First-principles data

Compound, Space group, System, Theory, Result
Al₄Ga₄S₄SeTe₃, P3m1, -, HSE06+D3, theoretical band gap 1.79 eV
F₂O₉Pb₂Ti₄, C2/m, -2% (010) biaxial strain, optB88-vdW, effective mass of electrons 1.71 m0
AsInNa, C2/m, -, GGA-PBEsol, volume 26.6 Å3/atom
Co₄Fe₈GaGe₃, P4̄3m, -, SevenNet-l3i5 (machine-learned potential), formation energy from the elements -0.18 eV per atom
Magnéli phase O₁₇Ti₉, -, +1% (010) biaxial strain, WC, N(E) within ~0.4 eV of EF 0.523 states/eV per atom
C₁₄H₁₂O₈S₄, P1̄, +2.4% [100] uniaxial strain, GW (G0W0 from r²SCAN), theoretical smallest direct gap 3.009 eV
Co₅Fe₃Mn₂, P4/mmm, -, GGA-PBEsol, θD^el 603.8 K
MnO₆Sr₂U, Fm3̄m, -, EV93, total magnetic moment per atom 0.50 Bohr magnetons per atom